Calculated properties

Within OFR2, PdPt₂Ca₃Sr in R3m (R3m configuration, 25% heteroatomic pairs) (remark: doubtful: it includes the strain energy of another functional's geometry) is found to have a configurational energy relative to the ordered R3m structure containing 50% unlike pairs of 6.820 meV atom⁻¹.
Within DFT-PBEsol, Ta3Cr3Ge2 in R32 is found to have a volume per atom of 14.3 Å^3/atom.
Within DFT-HSE06, CuNiSn in P-62m is found to have a volume per atom of 14.8 Å^3/atom.
Ru₂TaMg in Fm3̄m was studied in PET-OMat-S (machine-learned potential), where its formation energy per atom equals -0.32 eV atom⁻¹.
Within MACE-MPA-0 (machine-learned potential), Zn₂CuBa in R3m is found to have a lowest zone-center optical phonon frequency (negative if imaginary) of 45.81 cm^-1.
V₂ScB₆ in P6/mmm was studied in DFT-HSE06, where its calculated band gap equals 0.00 eV.
Within vdW-DF-C09, Mo₂SSe₃ in Pmm2 (remark: doubtful: it includes the strain energy of another functional's geometry) is found to have a formation energy per atom of -0.83 eV atom⁻¹.
Within DFT (LDA), In₂SnGeP₄ in Fmm2 (biaxially strained by +3% in the (001) plane) is found to have a density of electronic states g(E) within roughly 0.2 eV on either side of the Fermi level of 0.124 states/eV per atom.
Within rVV10, NiFeZr₄Sb₂ in Pm is found to have a volume per atom of 20.4 Å^3/atom.
Al₅Ta in R32 was studied in DFT-PBEsol, where its calculated band gap equals 0.00 eV.
Ga₂Ni₂LaMg in P3̄m1 (biaxially strained by +1.6% in the (0001) plane) was studied in DFT-r2SCAN, where its density of electronic states g(E) within roughly 0.2 eV on either side of the Fermi level equals 0.570 states/eV per atom, its strain energy per atom equals 5.386 meV atom⁻¹ and its mean biaxial stress (tension positive) equals 3.155 GPa.
Pt3Si in Pm-3m was studied in DFT-HSE06, where its bulk modulus B equals 258 GPa.
Within r2SCAN+rVV10, Ni₂PdHf₃ in P4/mmm is found to have a density of electronic states g(E) within roughly 0.2 eV on either side of the Fermi level of 0.859 states/eV per atom.
Within DFT-PBEsol, PtMn₅ in Pmmm (constrained to the Mn₅Co lattice) is found to have a density of electronic states g(E) within roughly 0.2 eV on either side of the Fermi level of 0.901 states/eV per atom.
Within mBJ, Li₅HF₄ in R3̄m is found to have a directionally averaged hole effective mass (harmonic mean) of 2.872 m_0.
WTa2S4Se2 in P-6m2 was studied in rev-vdW-DF2, where its formation energy per atom equals -0.98 eV atom⁻¹.